DFT results

Task: estimate the PET-OMAD-S (machine-learned potential) result for monoclinic As4SeTe3Ti2Zr2 (C2, No. 5).
Answer: volume 20.5 Å³/atom